Calculated properties

Compound, System, Method, Remark, "Carbon 1s core-electron binding energy shift (ΔCEBE) relative to C bonded to H, 2 C and Hf in tris(dimethylamino)cyclopentadienyl hafnium vapor [eV]", "Initial-state part of the C 1s shift (relative to C bonded to H, 2 C and Hf in gaseous HfCp(NMe2)3) [eV]", "Final-state (screening) part of the C 1s shift (relative to C bonded to H, 2 C and Hf in gaseous HfCp(NMe2)3) [eV]"
(101)-oriented α-cristobalite SiO2 with a single-silanol surface concentration of 4.9 × 10¹⁴ cm⁻², "C atom (in C7H11HfN; bonded to H, 2 C and Hf; one of 5 alike) of the adsorbed product of the step O-Hf(C5H5)(NMe2)2* + H → O-Hf(C5H5)(NMe2)* + HNMe2 (earlier: HfCp(NMe2)3 binds at O-H and loses NMe2 as HNMe2), coverage 0.61 per nm²", r2SCAN ΔSCF on r2SCAN+rVV10 geometries, not checked against measurements; the product may have lower forms, -0.26, 0.38, -0.64